Compound & Symmetry & Theory & ΔHf [eV/atom] \\
\hline
AuCuIn2O4 & P-6m2 & PBEsol & -1.1 \\